Simulation summary

HSE06 + spin-orbit coupling run on CuAu-ordered CuInTe2 (space group P-4m2), electrons finished: 900 K Seebeck coefficient when doped to 1e+18 carriers per cubic centimeter = -388 μV/K, 900 K Seebeck coefficient when doped to 1e+19 carriers per cubic centimeter = -300 μV/K, 900 K Seebeck coefficient when doped to 1e+20 carriers per cubic centimeter = -137 μV/K